First-principles data

compound & space group & theory & average volume per atom [Å³/atom] \\
\hline
Al3Cu & P4/mmm, tetragonal & PET-OMAD-S (machine-learned potential) & 14.6 \\